According to r²SCAN, an O atom (bonded to 4 In; 3.04 Å from the defect) at an O vacancy holding one H (charge +1; as H on metal; the missing O was bonded to 2 In and 1 Ga; nearest metals Ga at 2.0 Å, In at 2.3 Å, In at 2.7 Å, Zn at 3.7 Å and Ga at 3.8 Å) in amorphous In-Ga-Zn oxide (In:Ga:Zn = 10:1:1) (remark: not checked against measurements; a learned potential made the glass; without the cell's charged background, about 0.2 eV higher per unit of positive charge; with the core hole its sign may differ) has an O 1s binding energy shift in the initial-state approximation, relative to the O mean in the pristine film of 0.44 eV and an O 1s binding energy shift without final-state effects, relative to the same atom in the absence of the defect of 0.10 eV.
At the r²SCAN level, an O atom (neighbours Zn at 1.93 Å (which has 3 O), Zn at 1.96 Å (4 O), Zn at 1.98 Å (4 O), In at 2.25 Å (6 O); 2.52 Å from the defect) at interstitial H (charge -1; as H on metal; nearest metals Zn at 1.9 Å, In at 1.9 Å, Zn at 1.9 Å, Zn at 3.2 Å and Zn at 3.2 Å) in amorphous In-Zn mixed oxide with a molar In-to-Zn ratio of 1:2 (remark: not checked against measurements; a learned potential made the glass; usually not the lowest form at this charge; includes a lasting rearrangement of the glass; without the cell's charged background, about 0.2 eV higher per unit of positive charge; with the core hole its sign may differ) shows an O 1s binding energy shift in the initial-state approximation, relative to the O mean in the pristine film of -0.11 eV and an O 1s binding energy shift without final-state effects, relative to the same atom in the absence of the defect of -0.36 eV.
At the r²SCAN level, an O atom (bonded to 1 Ga and 3 Zn; 3.65 Å from the defect) at interstitial H (charge -1; as a hydroxyl; nearest metals Zn at 2.4 Å, Zn at 2.4 Å, Ga at 2.6 Å, In at 2.7 Å and Ga at 3.0 Å) in a-In–Ga–Zn–O with cation ratio In:Ga:Zn = 1:3:6 (remark: not checked against measurements; a learned potential made the glass; metals trap two of the electrons, and in HSE06 such forms are almost never as stable as charge +1; includes a lasting rearrangement of the glass; without the cell's charged background, about 0.2 eV higher per unit of positive charge; with the core hole its sign may differ) shows an O 1s binding energy shift in the initial-state approximation, relative to the O mean in the pristine film of 0.59 eV and an O 1s binding energy shift without final-state effects, relative to the same atom in the absence of the defect of -0.14 eV.
At the r²SCAN level, an O atom (bonded to 3 Ga; 2.82 Å from the defect) at an O vacancy holding one H (charge -1; as H on metal; the missing O was bonded to 3 Ga; nearest metals Ga at 2.0 Å, Ga at 2.0 Å, Ga at 2.6 Å, In at 3.2 Å and Ga at 3.3 Å) in amorphous In-Ga mixed oxide with a molar In-to-Ga ratio of 1:2 (remark: not checked against measurements; a learned potential made the glass; metals trap two of the electrons, and in HSE06 such forms are almost never as stable as charge +1; without the cell's charged background, about 0.2 eV higher per unit of positive charge; with the core hole its sign may differ) shows an O 1s binding energy shift in the initial-state approximation, relative to the O mean in the pristine film of -0.05 eV and an O 1s binding energy shift without final-state effects, relative to the same atom in the absence of the defect of -0.22 eV.
According to r²SCAN, an O atom (bonded to 4 Zn; 2.69 Å from the defect) at interstitial H (charge +1; as a hydroxyl; nearest metals Zn at 2.3 Å, Zn at 2.5 Å, Zn at 2.5 Å, Zn at 2.5 Å and In at 2.6 Å) in amorphous In-Zn mixed oxide with a molar In-to-Zn ratio of 1:3 (remark: not checked against measurements; a learned potential made the glass; without the cell's charged background, about 0.2 eV higher per unit of positive charge; with the core hole its sign may differ) has an O 1s binding energy shift in the initial-state approximation, relative to the O mean in the pristine film of -0.15 eV and an O 1s binding energy shift without final-state effects, relative to the same atom in the absence of the defect of 0.10 eV.
According to r²SCAN, an O atom (bonded to 1 In and 2 Ga; 1.93 Å from the defect) at interstitial H (charge +1; as a hydroxyl; nearest metals Ga at 2.4 Å, In at 2.6 Å, Ga at 2.7 Å, Ga at 2.7 Å and In at 3.2 Å) in a-In–Ga–Zn–O with cation ratio In:Ga:Zn = 3:2:1 (remark: not checked against measurements; a learned potential made the glass; without the cell's charged background, about 0.2 eV higher per unit of positive charge; with the core hole its sign may differ) has an O 1s binding energy shift in the initial-state approximation, relative to the O mean in the pristine film of 0.25 eV and an O 1s binding energy shift without final-state effects, relative to the same atom in the absence of the defect of 0.30 eV.
At the r²SCAN level, an O atom (bonded to 2 In and 1 Zn; 2.57 Å from the defect) at interstitial H (charge -1; as a hydroxyl; nearest metals Zn at 2.3 Å, Ga at 2.6 Å, In at 2.7 Å, In at 2.7 Å and In at 2.8 Å) in amorphous In-Ga-Zn oxide (In:Ga:Zn = 1:2:1) (remark: not checked against measurements; a learned potential made the glass; metals trap two of the electrons, and in HSE06 such forms are almost never as stable as charge +1; includes a lasting rearrangement of the glass; without the cell's charged background, about 0.2 eV higher per unit of positive charge; with the core hole its sign may differ) shows an O 1s binding energy shift in the initial-state approximation, relative to the O mean in the pristine film of -0.60 eV and an O 1s binding energy shift without final-state effects, relative to the same atom in the absence of the defect of 0.04 eV.
At the r²SCAN level, an O atom (bonded to 3 In and 1 Ga; 3.23 Å from the defect) at interstitial H (charge -1; as H on metal; nearest metals In at 1.9 Å, Ga at 1.9 Å, Zn at 2.6 Å, Ga at 2.8 Å and Zn at 3.1 Å) in a-In–Ga–Zn–O with cation ratio In:Ga:Zn = 1:4:1 (remark: not checked against measurements; a learned potential made the glass; usually not the lowest form at this charge; includes a lasting rearrangement of the glass; without the cell's charged background, about 0.2 eV higher per unit of positive charge; with the core hole its sign may differ) shows an O 1s binding energy shift in the initial-state approximation, relative to the O mean in the pristine film of 0.02 eV and an O 1s binding energy shift without final-state effects, relative to the same atom in the absence of the defect of 0.08 eV.
At the r²SCAN level, an O atom (bonded to 3 Ga; 3.16 Å from the defect) (the lower in shift of 2 such) at interstitial H (charge -1; as a hydroxyl; nearest metals Ga at 2.3 Å, Ga at 2.8 Å, Ga at 2.8 Å, Ga at 2.8 Å and Ga at 3.2 Å) in amorphous In-Ga mixed oxide with a molar In-to-Ga ratio of 1:5 (remark: not checked against measurements; a learned potential made the glass; the structure isn't a minimum in HSE06; metals trap two of the electrons, and in HSE06 such forms are almost never as stable as charge +1; without the cell's charged background, about 0.2 eV higher per unit of positive charge; with the core hole its sign may differ) shows an O 1s binding energy shift in the initial-state approximation, relative to the O mean in the pristine film of -0.10 eV and an O 1s binding energy shift without final-state effects, relative to the same atom in the absence of the defect of -0.25 eV.
At the r²SCAN level, an O atom (bonded to 1 In and 2 Ga; 2.51 Å from the defect) at an O vacancy (charge +2; the missing O was bonded to 3 In and 1 Ga; nearest metals In at 2.3 Å, Ga at 2.4 Å, In at 2.5 Å, In at 3.2 Å and Ga at 3.5 Å) in amorphous In-Ga oxide (In:Ga = 2:1) (remark: not checked against measurements; a learned potential made the glass; without the cell's charged background, about 0.2 eV higher per unit of positive charge; with the core hole its sign may differ) shows an O 1s binding energy shift in the initial-state approximation, relative to the O mean in the pristine film of 0.04 eV and an O 1s binding energy shift without final-state effects, relative to the same atom in the absence of the defect of 0.62 eV.
At the r²SCAN level, an O atom (bonded to 2 Ga; to 1 In and 2 Ga without the defect; 1.41 Å from the defect) at interstitial H (charge -1; as a hydroxyl; nearest metals Ga at 2.4 Å, Ga at 2.5 Å, In at 2.6 Å, Ga at 2.8 Å and In at 3.2 Å) in amorphous In-Ga-Zn oxide (In:Ga:Zn = 2:3:1) (remark: not checked against measurements; a learned potential made the glass; the structure isn't a minimum in HSE06; metals trap two of the electrons, and in HSE06 such forms are almost never as stable as charge +1; without the cell's charged background, about 0.2 eV higher per unit of positive charge; with the core hole its sign may differ) shows an O 1s binding energy shift in the initial-state approximation, relative to the O mean in the pristine film of -0.43 eV and an O 1s binding energy shift without final-state effects, relative to the same atom in the absence of the defect of -0.46 eV.
At the r²SCAN level, an O atom (bonded to 2 Ga and 1 Zn; 3.08 Å from the defect) at interstitial H (charge -1; as a hydroxyl; nearest metals Zn at 2.3 Å, Ga at 2.4 Å, Zn at 2.9 Å, Ga at 2.9 Å and Ga at 3.1 Å) in amorphous Ga-Zn mixed oxide with a molar Ga-to-Zn ratio of 2:1 (remark: not checked against measurements; a learned potential made the glass; metals trap two of the electrons; includes a lasting rearrangement of the glass; without the cell's charged background, about 0.2 eV higher per unit of positive charge; with the core hole its sign may differ) shows an O 1s binding energy shift in the initial-state approximation, relative to the O mean in the pristine film of 0.36 eV and an O 1s binding energy shift without final-state effects, relative to the same atom in the absence of the defect of -0.13 eV.
According to r²SCAN, an O atom (bonded to 2 Ga and 1 Zn; 2.73 Å from the defect) at interstitial H (charge -1; as H on metal; nearest metals Zn at 1.6 Å, Ga at 1.8 Å, Ga at 2.7 Å, Ga at 2.8 Å and Ga at 2.8 Å) in amorphous Ga-Zn oxide (Ga:Zn = 5:1) (remark: not checked against measurements; a learned potential made the glass; usually not the lowest form at this charge; without the cell's charged background, about 0.2 eV higher per unit of positive charge; with the core hole its sign may differ) has an O 1s binding energy shift in the initial-state approximation, relative to the O mean in the pristine film of -0.03 eV and an O 1s binding energy shift without final-state effects, relative to the same atom in the absence of the defect of -0.12 eV.
According to r²SCAN, an O atom (bonded to 4 Zn; 2.67 Å from the defect) at interstitial H (charge -1; as H on metal; nearest metals Ga at 1.5 Å, Zn at 2.1 Å, Ga at 2.7 Å, Zn at 2.9 Å and Ga at 3.1 Å) in amorphous Ga-Zn mixed oxide with a molar Ga-to-Zn ratio of 1:1 (remark: not checked against measurements; a learned potential made the glass; usually not the lowest form at this charge; includes a lasting rearrangement of the glass; without the cell's charged background, about 0.2 eV higher per unit of positive charge; with the core hole its sign may differ) has an O 1s binding energy shift in the initial-state approximation, relative to the O mean in the pristine film of -0.12 eV and an O 1s binding energy shift without final-state effects, relative to the same atom in the absence of the defect of 0.16 eV.
According to r²SCAN, an O atom (bonded to 2 In and 1 Ga; 3.75 Å from the defect) at an O vacancy holding one H (charge -1; as H on metal; the missing O was bonded to 3 In; nearest metals In at 1.7 Å, In at 1.8 Å, In at 2.2 Å, Zn at 3.1 Å and In at 3.2 Å) in InGaZnO4 in the amorphous state (remark: not checked against measurements; a learned potential made the glass; it may ionize in a larger cell; metals trap two of the electrons, and in HSE06 such forms are almost never as stable as charge +1; without the cell's charged background, about 0.2 eV higher per unit of positive charge; with the core hole its sign may differ) has an O 1s binding energy shift in the initial-state approximation, relative to the O mean in the pristine film of -0.02 eV and an O 1s binding energy shift without final-state effects, relative to the same atom in the absence of the defect of -0.21 eV.
According to r²SCAN, an O atom (bonded to 3 In; 3.32 Å from the defect) at interstitial H (charge -1; as a hydroxyl; nearest metals In at 2.3 Å, Zn at 2.3 Å, Zn at 2.6 Å, In at 2.7 Å and In at 2.8 Å) in a-In–Ga–Zn–O with cation ratio In:Ga:Zn = 3:1:1 (remark: not checked against measurements; a learned potential made the glass; it may ionize in a larger cell; metals trap two of the electrons, and in HSE06 such forms are almost never as stable as charge +1; without the cell's charged background, about 0.2 eV higher per unit of positive charge; with the core hole its sign may differ) has an O 1s binding energy shift in the initial-state approximation, relative to the O mean in the pristine film of -0.58 eV and an O 1s binding energy shift without final-state effects, relative to the same atom in the absence of the defect of -0.16 eV.
According to r²SCAN, an O atom (neighbours Ga at 1.84 Å (which has 4 O), Ga at 1.91 Å (4 O), Ga at 2.01 Å (3 O); 2.95 Å from the defect) at an O vacancy (charge 0; the missing O was bonded to 3 Ga; nearest metals Ga at 1.4 Å, Ga at 1.5 Å, Ga at 2.3 Å, Ga at 3.3 Å and Ga at 3.3 Å) in Ga2O3 in the amorphous state (remark: not checked against measurements; a learned potential made the glass; with the core hole its sign may differ) has an O 1s binding energy shift in the initial-state approximation, relative to the O mean in the pristine film of 0.56 eV and an O 1s binding energy shift without final-state effects, relative to the same atom in the absence of the defect of 1.02 eV.
At the r²SCAN level, an O atom (bonded to 1 In and 2 Zn; 3.13 Å from the defect) at interstitial H (charge +1; as a hydroxyl; nearest metals In at 2.5 Å, Zn at 2.6 Å, In at 2.6 Å, Zn at 2.7 Å and Zn at 2.8 Å) in a-In–Ga–Zn–O with cation ratio In:Ga:Zn = 2:1:3 (remark: not checked against measurements; a learned potential made the glass; without the cell's charged background, about 0.2 eV higher per unit of positive charge; with the core hole its sign may differ) shows an O 1s binding energy shift in the initial-state approximation, relative to the O mean in the pristine film of -0.39 eV and an O 1s binding energy shift without final-state effects, relative to the same atom in the absence of the defect of 0.06 eV.
According to r²SCAN, an O atom (bonded to 4 Zn; 3.05 Å from the defect) at an O vacancy with one H 2.5 Å away (charge -1; as H on metal; the missing O was bonded to 1 Ga and 3 Zn; the metals nearest to the vacant site are Ga at 1.6 Å, Zn at 1.6 Å, Zn at 1.7 Å, Zn at 2.5 Å and Ga at 3.2 Å) in amorphous Ga-Zn oxide (Ga:Zn = 1:5) (remark: not checked against measurements; a learned potential made the glass; metals trap two of the electrons, and in HSE06 such forms are almost never as stable as charge +1; without the cell's charged background, about 0.2 eV higher per unit of positive charge; with the core hole its sign may differ) has an O 1s binding energy shift in the initial-state approximation, relative to the O mean in the pristine film of 0.11 eV and an O 1s binding energy shift without final-state effects, relative to the same atom in the absence of the defect of 0.17 eV.
At the r²SCAN level, an O atom (bonded to 1 In and 3 Zn; 3.09 Å from the defect) at an O vacancy (charge 0; the missing O was bonded to 1 In, 1 Ga and 2 Zn; nearest metals Ga at 1.4 Å, Zn at 1.6 Å, Zn at 1.7 Å, In at 2.7 Å and Zn at 3.3 Å) in a-In–Ga–Zn–O with cation ratio In:Ga:Zn = 5:1:6 (remark: not checked against measurements; a learned potential made the glass; with the core hole its sign may differ) shows an O 1s binding energy shift in the initial-state approximation, relative to the O mean in the pristine film of 0.06 eV and an O 1s binding energy shift without final-state effects, relative to the same atom in the absence of the defect of 0.05 eV.
At the r²SCAN level, an O atom (bonded to 3 In and 1 Ga; to 2 In and 1 Ga without the defect; 3.38 Å from the defect) at an O vacancy with one H 2.1 Å away (charge -1; as H on metal; the missing O was bonded to 3 In and 1 Zn; the metals nearest to the vacant site are Zn at 1.7 Å, In at 1.7 Å, In at 2.1 Å, In at 2.6 Å and Zn at 3.6 Å) in amorphous In-Ga-Zn oxide (In:Ga:Zn = 2:1:2) (remark: not checked against measurements; a learned potential made the glass; it may ionize in a larger cell; metals trap two of the electrons, and in HSE06 such forms are almost never as stable as charge +1; without the cell's charged background, about 0.2 eV higher per unit of positive charge; with the core hole its sign may differ) shows an O 1s binding energy shift in the initial-state approximation, relative to the O mean in the pristine film of 0.34 eV and an O 1s binding energy shift without final-state effects, relative to the same atom in the absence of the defect of 0.07 eV.
At the r²SCAN level, an O atom (bonded to 3 In and 1 Zn; 3.80 Å from the defect) at interstitial H (charge -1; as H on metal; nearest metals In at 1.9 Å, Zn at 2.0 Å, In at 2.2 Å, In at 3.0 Å and In at 3.4 Å) in amorphous In-Zn mixed oxide with a molar In-to-Zn ratio of 1:1 (remark: not checked against measurements; a learned potential made the glass; usually not the lowest form at this charge; includes a lasting rearrangement of the glass; without the cell's charged background, about 0.2 eV higher per unit of positive charge; with the core hole its sign may differ) shows an O 1s binding energy shift in the initial-state approximation, relative to the O mean in the pristine film of 0.01 eV and an O 1s binding energy shift without final-state effects, relative to the same atom in the absence of the defect of -0.17 eV.
At the r²SCAN level, an O atom (bonded to 4 In; 3.60 Å from the defect) at interstitial H (charge +1; as a hydroxyl; nearest metals Zn at 2.4 Å, In at 2.6 Å, In at 2.7 Å, In at 3.0 Å and In at 3.1 Å) in amorphous In-Zn mixed oxide with a molar In-to-Zn ratio of 5:1 (remark: not checked against measurements; a learned potential made the glass; without the cell's charged background, about 0.2 eV higher per unit of positive charge; with the core hole its sign may differ) shows an O 1s binding energy shift in the initial-state approximation, relative to the O mean in the pristine film of 0.01 eV and an O 1s binding energy shift without final-state effects, relative to the same atom in the absence of the defect of 0.07 eV.
According to r²SCAN, an O atom (bonded to 1 In and 3 Zn; 3.30 Å from the defect) at interstitial H (charge -1; as H on metal; nearest metals In at 1.8 Å, Zn at 2.7 Å, In at 2.8 Å, Zn at 2.9 Å and Zn at 2.9 Å) in amorphous In-Zn oxide (In:Zn = 1:5) (remark: not checked against measurements; a learned potential made the glass; usually not the lowest form at this charge; includes a lasting rearrangement of the glass; without the cell's charged background, about 0.2 eV higher per unit of positive charge; with the core hole its sign may differ) has an O 1s binding energy shift in the initial-state approximation, relative to the O mean in the pristine film of 0.07 eV and an O 1s binding energy shift without final-state effects, relative to the same atom in the absence of the defect of -0.04 eV.